Calculated properties

| compound | space group | functional | result |
|---|---|---|---|
| Ta8Ni | I4/mmm | MACE-MPA-0 (machine-learned potential) | elastic tensor component C44 64.74 GPa; Hill-averaged Poisson ratio 0.375; polycrystalline longitudinal sound velocity 4.178 km/s; vt (polycrystal) 1.867 km/s; elastic-constant Debye temperature TD 241.8 K |
| ordered InAs0.875Sb0.125 | P-4m2 | SevenNet-0 (machine-learned potential) | elastic tensor component C44 16.46 GPa; Hill-averaged Poisson ratio 0.334; empirical Vickers hardness estimate 2.234 GPa; polycrystalline longitudinal sound velocity 3.341 km/s; vt (polycrystal) 1.667 km/s; elastic-constant Debye temperature TD 178.2 K |